First-principles data

With r²SCAN+rVV10, we obtain for Rb4Ce3HfSe8 [R-3m] an electrons per atom (filled shells, Se 4p) of 4.8 and a band centre from the Fermi level (filled shells, Se 4p) of -3.78 eV.